{"formula": "Co3PtNi2", "sg": "I41/amd", "case": "+2.4% biaxial strain in the (001) plane", "xc": "GGA-PBEsol", "lattice strain Δd/d_0 of the (001) planes [%]": -2.833}
{"formula": "tetragonal BaLaMn2S5", "sg": "P4/mmm", "case": "(001)-plane biaxial strain: -1.5%", "xc": "GGA-PBEsol", "lattice strain Δd/d_0 of the (001) planes [%]": 1.062}
{"formula": "tetragonal Sc3TaCo4", "sg": "P4/mmm", "case": "(001)-plane biaxial strain: -2%", "xc": "r²SCAN", "lattice strain Δd/d_0 of the (001) planes [%]": 2.479}
{"formula": "tetragonal TaNb6", "sg": "I4/mmm", "case": "(001)-plane biaxial strain: +0.8%", "xc": "r²SCAN", "lattice strain Δd/d_0 of the (001) planes [%]": -0.953}
{"formula": "In8As7Sb", "sg": "P-4m2", "case": "+1.2% biaxial strain in the (001) plane", "xc": "r²SCAN", "lattice strain Δd/d_0 of the (001) planes [%]": -1.424}
{"formula": "Na2SiMoN4", "sg": "I-4", "case": "+4.5% biaxial strain in the (001) plane", "xc": "HSE", "lattice strain Δd/d_0 of the (001) planes [%]": -4.489}
{"formula": "tetragonal NbMo2CrN2", "sg": "P4mm", "case": "(001)-plane biaxial strain: +3%", "xc": "GGA-PBEsol", "lattice strain Δd/d_0 of the (001) planes [%]": -1.806}
{"formula": "tetragonal CuAlTe2", "sg": "I-42d", "case": "(001)-plane biaxial strain: +3%", "xc": "HSE", "lattice strain Δd/d_0 of the (001) planes [%]": -3.310}
{"formula": "tetragonal Ag4WO5", "sg": "I4/m", "case": "(001)-plane biaxial strain: +2%", "xc": "r²SCAN", "lattice strain Δd/d_0 of the (001) planes [%]": -0.742}
{"formula": "tetragonal VFe8", "sg": "I4/mmm", "case": "(001)-plane biaxial strain: +1.5%", "xc": "GGA-PBEsol", "remark": "doubtful", "lattice strain Δd/d_0 of the (001) planes [%]": -1.464}
{"formula": "tetragonal Ti4O5", "sg": "I4/m", "case": "(001)-plane biaxial strain: +1%", "xc": "r²SCAN", "lattice strain Δd/d_0 of the (001) planes [%]": -0.456}
{"formula": "Zr5Te4", "sg": "I4/m", "case": "+1.6% biaxial strain in the (001) plane", "xc": "r²SCAN", "lattice strain Δd/d_0 of the (001) planes [%]": -1.294}
{"formula": "tetragonal Pr2Fe2O3Se2", "sg": "I4/mmm", "case": "(001)-plane biaxial strain: +1.5%", "xc": "GGA-PBEsol", "lattice strain Δd/d_0 of the (001) planes [%]": -1.760}
{"formula": "ThSi2-type YSi2", "sg": "I41/amd", "case": "(001)-plane biaxial strain: +3.6%", "xc": "r²SCAN", "lattice strain Δd/d_0 of the (001) planes [%]": -6.124}
{"formula": "tetragonal ScMnPt2", "sg": "P4/mmm", "case": "(001)-plane biaxial strain: -3.6%", "xc": "GGA-PBEsol", "lattice strain Δd/d_0 of the (001) planes [%]": 3.699}
{"formula": "tetragonal La2InO2", "sg": "I4/mmm", "case": "(001)-plane biaxial strain: +0.8%", "xc": "r²SCAN", "lattice strain Δd/d_0 of the (001) planes [%]": -1.607}
{"formula": "tetragonal AgAlSe2", "sg": "P-4m2", "case": "(001)-plane biaxial strain: +1.5%", "xc": "HSE", "lattice strain Δd/d_0 of the (001) planes [%]": -1.729}
{"formula": "tetragonal TaNbCo3Al3", "sg": "P4mm", "case": "(001)-plane biaxial strain: +2%", "xc": "r²SCAN", "lattice strain Δd/d_0 of the (001) planes [%]": -2.539}
{"formula": "tetragonal ordered In0.75Ga0.25As", "sg": "I4/mmm", "case": "(001)-plane biaxial strain: +1.6%", "xc": "r²SCAN", "lattice strain Δd/d_0 of the (001) planes [%]": -0.640}
{"formula": "MgZnO2", "sg": "I-42d", "case": "-0.75% biaxial strain in the (001) plane", "xc": "GGA-PBEsol", "lattice strain Δd/d_0 of the (001) planes [%]": 1.072}
{"formula": "IrGa4Al", "sg": "I4/mcm", "case": "-2.4% biaxial strain in the (001) plane", "xc": "r²SCAN", "lattice strain Δd/d_0 of the (001) planes [%]": 1.844}
{"formula": "tetragonal Zr5S4", "sg": "I4/m", "case": "(001)-plane biaxial strain: +0.75%", "xc": "r²SCAN", "lattice strain Δd/d_0 of the (001) planes [%]": -0.587}
{"formula": "tetragonal Ti2Cu3", "sg": "I4/mmm", "case": "(001)-plane biaxial strain: +1%", "xc": "GGA-PBEsol", "lattice strain Δd/d_0 of the (001) planes [%]": -1.328}
{"formula": "tetragonal W3Si2", "sg": "P4/mbm", "case": "(001)-plane biaxial strain: +1%", "xc": "r²SCAN", "lattice strain Δd/d_0 of the (001) planes [%]": -1.174}
{"formula": "tetragonal TaFeGa5", "sg": "P4/mmm", "case": "(001)-plane biaxial strain: -0.75%", "xc": "r²SCAN", "lattice strain Δd/d_0 of the (001) planes [%]": 0.761}
{"formula": "tetragonal CaZnSiGeN4", "sg": "I-4", "case": "(001)-plane biaxial strain: +1%", "xc": "HSE", "lattice strain Δd/d_0 of the (001) planes [%]": -1.826}
{"formula": "tetragonal V3Fe4", "sg": "I4/mmm", "case": "(001)-plane biaxial strain: +1%", "xc": "GGA-PBEsol", "remark": "doubtful", "lattice strain Δd/d_0 of the (001) planes [%]": -0.824}
{"formula": "tetragonal WNi5Al4", "sg": "P4/mmm", "case": "(001)-plane biaxial strain: -1.5%", "xc": "r²SCAN", "lattice strain Δd/d_0 of the (001) planes [%]": 2.083}
{"formula": "tetragonal ordered Mg0.25Cd0.25Zn0.5S", "sg": "I-42m", "case": "(001)-plane biaxial strain: +2.25%", "xc": "HSE", "lattice strain Δd/d_0 of the (001) planes [%]": -2.870}
{"formula": "tetragonal WV4", "sg": "I4/m", "case": "(001)-plane biaxial strain: +2%", "xc": "r²SCAN", "lattice strain Δd/d_0 of the (001) planes [%]": -1.917}
{"formula": "RbZn4As3", "sg": "P4/mmm", "case": "+0.5% biaxial strain in the (001) plane", "xc": "GGA-PBEsol", "lattice strain Δd/d_0 of the (001) planes [%]": -0.457}
{"formula": "tetragonal ScAg2O4", "sg": "I41/a", "case": "(001)-plane biaxial strain: +1%", "xc": "r²SCAN", "lattice strain Δd/d_0 of the (001) planes [%]": -0.821}